Simulation summary

With r2SCAN on r2SCAN+rVV10 geometries, we obtain for a surface Hf atom (bonded to 6 O, and to N of the adsorbate; 2.9 Å below the adsorbate-free surface's top heavy atom) beside intact adsorbed Mo(NMe2)4 on HfO2 (amorphous, 6.7 surface OH per nm²) (at a coverage of 0.84/nm²) (remark: one small patch, and a learned potential made the glass; a lower magnetic state wasn't used; at best metastable, as a reacted form is lower) a ground-state Bader charge of Hf of 2.66 e.